Simulation summary

Compound & Symmetry & Case & Theory & Remark & Ionization potential (IP) [eV] \\
\hline
Cs2ThI6 & - & (111) film, about 14 Å thick (on the ordered crystal's own axes) & r2SCAN & - & 6.13 \\
KNaZnO2 & C2/c & (001) surface, 4.4 Å film & LDA & - & 4.04 \\
(010) monoclinic BiSrO$_{2}$Cl surface & P2$_{1}$/m & film 4.2 angstroms in thickness & TM & - & 5.82 \\
(010) orthorhombic Bi$_{2}$Ca$_{3}$NaH surface & Immm & film 9.4 angstroms in thickness & HSE06 & - & 2.96 \\
BaMo2F8 & Immm & (010) surface, 4.2 Å film & HSEsol & not the ground state & 6.26 \\
(11$\bar{2}$0) trigonal ZnCd$_{2}$Se$_{3}$ surface & P3m1 & film 10.5 angstroms in thickness & PBEsol+D3 & - & 5.67 \\
triclinic CuC$_{2}$NH$_{2}$Br & P$\bar{1}$ & freestanding sheet, 2-layer slab & r²SCAN+D3(BJ) & - & 4.63 \\
MgBe2Se3 & Cc & (010) surface, 11.5 Å film & revTPSS & - & 5.86 \\
In4P3As & - & (11-20) film, about 10 Å thick ({110} on the underlying cubic axes) & HSEsol & - & 5.53 \\
CaS2C2O6F6 & R-3 & sheet, 1 layer & r²SCAN+D3(BJ) & - & 8.30 \\
monoclinic CdV$_{2}$Cl$_{6}$ & C2/m & freestanding sheet, 1L nanosheet & r²SCAN+rVV10 & not the ground state & 5.37 \\
monoclinic CoSBr & C2/m & freestanding sheet, 1L nanosheet & LDA & - & 5.75 \\
Cd5STe4 & R3m & (11-20) surface, 6.8 Å film & LDA & - & 5.54 \\
Co$_{4}$SrGe$_{6}$ & - & (001) surface slab, approximately 8 Å thick, indexed in the unit cell of the ordered structure & r2SCAN & - & 4.42 \\
(100) tetragonal EuFCl surface & P4/nmm & film 6.0 angstroms in thickness & HSE06 & - & 3.99 \\
orthorhombic SbPS$_{4}$ (antimony thiophosphate) & C222$_{1}$ & (110) surface, film 10.9 angstroms in thickness & HISS+SOC & doubtful: the cells may differ in a second way, such as a distortion that only some of them made, so their differences needn't come from the stated change & 7.12 \\